Simulation summary

Crystal; Symmetry; Method; Result
Mg2Ga4O2S5Cl2; P-3m1; r2SCAN+rVV10; "crystallographic density Dx 3.51 g/cm³; E_compound − E_competing phases 79 meV atom⁻¹; energy of cohesion 4.09 eV atom⁻¹"
Ga1 Lu1 Se5 Sr2; Cmc21, #36; r2SCAN; atomic volume 26.8 Å³ per atom